DFT results

Within DFT-HSE06, wurtzite magnesium sulfide is found to have a computed minimum vertical gap between the valence and conduction bands of 4.54 eV.